Simulation summary

PBE0-D3(BJ)//ωB97X-D3(BJ) predicts that gaseous HfCp(OH)2 (name: (cyclopentadienyl)dihydroxohafnium) (remark: not checked against measurements) has a vertical ionization energy of 5.96 eV, an adiabatic ionization energy of 5.86 eV, an adiabatic electron affinity of 0.08 eV and an anion vertical detachment energy of 0.58 eV.
r2SCAN-D4//ωB97X-D3(BJ) predicts that gaseous SF3Cl (name: chlorotrifluorosulfur) (remark: not checked against measurements) has a vertical ionization energy of 11.75 eV, an adiabatic ionization energy (the cation is in loosely held pieces) of 10.50 eV, a vertical electron affinity of 0.55 eV and an anion vertical detachment energy of 4.08 eV.
PBE0-D3(BJ)//ωB97X-D3(BJ) predicts that gaseous BCl2(OH) (name: dichloro(hydroxy)borane) (remark: not checked against measurements) has a vertical ionization energy of 11.46 eV and an adiabatic ionization energy of 11.03 eV.
r2SCAN-D4//ωB97X-D3(BJ) gives gaseous VH3 (name: vanadium trihydride) (remark: not checked against measurements) a vertical ionization energy of 9.39 eV, an adiabatic ionization energy (the cation is rearranged) of 7.07 eV, a vertical electron affinity of 1.02 eV, an adiabatic electron affinity of 1.41 eV and an anion vertical detachment energy of 1.63 eV.
B2GP-PLYP-D3(BJ)//ωB97X-D3(BJ) predicts that gaseous AuMe2(PMe3) (name: dimethyl(trimethylphosphine)gold) (remark: not checked against measurements) has a vertical ionization energy of 6.15 eV, an adiabatic ionization energy of 5.75 eV, a vertical electron affinity of 0.49 eV and an adiabatic electron affinity (the anion is in loosely held pieces) of 1.88 eV.
CCSD(T)//ωB97X-D3(BJ) gives gaseous SnOI2 (name: diiodooxotin) (remark: not checked against measurements) a vertical ionization energy of 9.59 eV, an adiabatic ionization energy of 9.20 eV and an adiabatic electron affinity of 2.88 eV.
CCSD(T)//ωB97X-D3(BJ) predicts that gaseous HfCp (name: (cyclopentadienyl)hafnium) (remark: not checked against measurements; spin-contaminated) has a vertical ionization energy of 6.20 eV and a vertical electron affinity of 0.29 eV.
PBE0-D3(BJ)//ωB97X-D3(BJ) predicts that gaseous MoMeF3 (name: trifluoro(methyl)molybdenum) (remark: not checked against measurements) has a vertical ionization energy of 9.16 eV, an adiabatic ionization energy of 8.73 eV, a vertical electron affinity of 0.18 eV, an adiabatic electron affinity of 1.24 eV and an anion vertical detachment energy of 2.32 eV.
PBE0-D3(BJ)//ωB97X-D3(BJ) predicts that gaseous ZrCl(NMe2) (name: chloro(dimethylamido)zirconium) (remark: not checked against measurements; a ground state's spin is unsure) has a vertical ionization energy of 6.44 eV, an adiabatic ionization energy of 6.18 eV, a vertical electron affinity of 0.63 eV and an adiabatic electron affinity of 0.70 eV.
r2SCAN-D4//ωB97X-D3(BJ) predicts that gaseous AlMe(OtBu) (name: (tert-butoxo)(methyl)aluminium) (remark: not checked against measurements) has a vertical ionization energy of 7.08 eV, an adiabatic ionization energy of 6.32 eV, a vertical electron affinity of 0.60 eV, an adiabatic electron affinity of 0.90 eV and an anion vertical detachment energy of 1.13 eV.
PBE0-D3(BJ)//ωB97X-D3(BJ) predicts that gaseous W(PF3)3 (name: tris(trifluorophosphine)tungsten) (remark: not checked against measurements) has a vertical ionization energy of 8.66 eV, an adiabatic ionization energy of 8.13 eV, a vertical electron affinity of 2.10 eV, an adiabatic electron affinity of 2.28 eV and an anion vertical detachment energy of 2.46 eV.
r2SCAN-D4//ωB97X-D3(BJ) gives gaseous AlH(OMe) (name: hydrido(methoxo)aluminium) (remark: not checked against measurements) a vertical ionization energy of 7.81 eV, an adiabatic ionization energy of 7.00 eV, a vertical electron affinity of 0.62 eV, an adiabatic electron affinity of 0.98 eV and an anion vertical detachment energy of 1.30 eV.
r2SCAN-D4//ωB97X-D3(BJ) predicts that gaseous IrCp(thf) (name: (cyclopentadienyl)(tetrahydrofuran)iridium) (remark: not checked against measurements; a ground state's spin is unsure) has a vertical ionization energy of 5.50 eV, an adiabatic ionization energy of 5.27 eV, an adiabatic electron affinity (the anion is in loosely held pieces) of 0.33 eV and an anion vertical detachment energy (the anion is in loosely held pieces) of 1.59 eV.
CCSD(T)//ωB97X-D3(BJ) gives gaseous O2CH (name: the neutral radical of the formato ligand) (remark: not checked against measurements) a vertical ionization energy of 12.03 eV, an adiabatic ionization energy (the cation is rearranged) of 7.42 eV, a vertical electron affinity of 3.27 eV and an anion vertical detachment energy of 3.86 eV.
r2SCAN-D4//ωB97X-D3(BJ) gives gaseous BaF2 (name: barium difluoride) (remark: not checked against measurements) a vertical ionization energy of 10.24 eV, an adiabatic ionization energy of 9.77 eV, a vertical electron affinity of 0.48 eV, an adiabatic electron affinity of 0.53 eV and an anion vertical detachment energy of 0.59 eV.
ωB97M-V//ωB97X-D3(BJ) gives gaseous Mo(NtBu)2(NH2) (name: amidobis(tert-butylimido)molybdenum) (remark: not checked against measurements) a vertical ionization energy of 7.14 eV, an adiabatic ionization energy of 6.72 eV, a vertical electron affinity of 0.98 eV, an adiabatic electron affinity of 1.23 eV and an anion vertical detachment energy of 1.22 eV.
PBE0-D3(BJ)//ωB97X-D3(BJ) predicts that gaseous AsH2(NMe2) (name: (dimethylamino)arsine) (remark: not checked against measurements) has a vertical ionization energy of 8.42 eV and an adiabatic ionization energy of 7.60 eV.
r2SCAN-D4//ωB97X-D3(BJ) predicts that gaseous NiHF (name: fluorohydridonickel) (remark: not checked against measurements; not a one-electron transition, so may not be a spectrum's first strong band) has a vertical ionization energy of 11.27 eV.
r2SCAN-D4//ωB97X-D3(BJ) predicts that gaseous SiMe3(OMe) (name: methoxytrimethylsilane) (remark: not checked against measurements) has a vertical ionization energy of 9.27 eV and an adiabatic ionization energy of 8.87 eV.
r2SCAN-D4//ωB97X-D3(BJ) predicts that gaseous AlFBr2 (name: dibromofluoroaluminium) (remark: this method's mean absolute error is over its lab check's limit) has a vertical ionization energy of 10.72 eV.
ωB97M-V//ωB97X-D3(BJ) gives gaseous Mo(PhEt)(CO) (name: carbonyl(ethylbenzene)molybdenum) (remark: not checked against measurements) a vertical ionization energy of 6.34 eV, an adiabatic ionization energy of 6.13 eV, a vertical electron affinity of 0.37 eV, an adiabatic electron affinity of 0.61 eV and an anion vertical detachment energy of 0.90 eV.
ωB97M-V//ωB97X-D3(BJ) predicts that gaseous TiCpMe3 (name: (cyclopentadienyl)trimethyltitanium) (remark: not checked against measurements) has a vertical ionization energy of 9.07 eV, an adiabatic ionization energy (the cation is rearranged) of 6.27 eV, a vertical electron affinity of 0.25 eV, an adiabatic electron affinity of 0.79 eV and an anion vertical detachment energy of 1.12 eV.
PBE0-D3(BJ)//ωB97X-D3(BJ) predicts that gaseous SiHBrI (name: bromoiodosilyl radical) (remark: not checked against measurements) has a vertical ionization energy of 8.43 eV, a vertical electron affinity of 1.69 eV, an adiabatic electron affinity of 2.56 eV and an anion vertical detachment energy of 3.14 eV.
PBE0-D3(BJ)//ωB97X-D3(BJ) gives gaseous CH2FO (name: fluoromethoxy radical) (remark: not checked against measurements) a vertical ionization energy of 12.15 eV, an adiabatic ionization energy (the cation is rearranged) of 7.34 eV, a vertical electron affinity of 1.97 eV and an anion vertical detachment energy of 2.82 eV.
r2SCAN-D4//ωB97X-D3(BJ) predicts that gaseous SO2I2 (name: diiododioxosulfur) (remark: not checked against measurements) has a vertical ionization energy of 9.66 eV, an adiabatic ionization energy (the cation is in loosely held pieces) of 8.18 eV, a vertical electron affinity of 2.29 eV, an adiabatic electron affinity of 3.60 eV and an anion vertical detachment energy of 3.91 eV.
r2SCAN-D4//ωB97X-D3(BJ) gives gaseous CCl3O (name: trichloromethoxy radical) (remark: not checked against measurements) a vertical ionization energy of 10.90 eV, an adiabatic ionization energy (the cation is in loosely held pieces) of 8.51 eV, a vertical electron affinity of 3.60 eV and an anion vertical detachment energy of 5.22 eV.
ωB97M-V//ωB97X-D3(BJ) predicts that gaseous Si(NHSiMe3) (name: (trimethylsilylamido)silicon) (remark: not checked against measurements) has a vertical ionization energy of 6.27 eV and an adiabatic ionization energy of 5.91 eV.
PBE0-D3(BJ)//ωB97X-D3(BJ) gives gaseous ClF5 (name: chlorine pentafluoride) (remark: not checked against measurements) a vertical ionization energy of 13.21 eV, an adiabatic ionization energy of 12.48 eV, a vertical electron affinity of 1.27 eV, an adiabatic electron affinity of 4.11 eV and an anion vertical detachment energy of 6.07 eV.
B2GP-PLYP-D3(BJ)//ωB97X-D3(BJ) predicts that gaseous ZnI2 (name: zinc diiodide) has a vertical ionization energy of 9.67 eV.
B2GP-PLYP-D3(BJ)//ωB97X-D3(BJ) gives gaseous WCl5(NCMe) (name: (acetonitrile)pentachlorotungsten) (remark: not checked against measurements) a vertical ionization energy of 7.71 eV, an adiabatic ionization energy of 7.59 eV, a vertical electron affinity of 2.60 eV, an adiabatic electron affinity of 2.92 eV and an anion vertical detachment energy of 3.12 eV.
r2SCAN-D4//ωB97X-D3(BJ) gives gaseous InH2(NHtBu) (name: (tert-butylamido)dihydridoindium) (remark: not checked against measurements) a vertical ionization energy of 8.04 eV, an adiabatic ionization energy of 7.44 eV, an adiabatic electron affinity of 0.54 eV and an anion vertical detachment energy of 1.18 eV.
CCSD(T)//ωB97X-D3(BJ) gives gaseous SeOBr2 (name: dibromooxoselenium) (remark: not checked against measurements) a vertical ionization energy of 10.59 eV, an adiabatic ionization energy of 10.46 eV, a vertical electron affinity of 1.27 eV, an adiabatic electron affinity of 2.87 eV and an anion vertical detachment energy of 4.28 eV.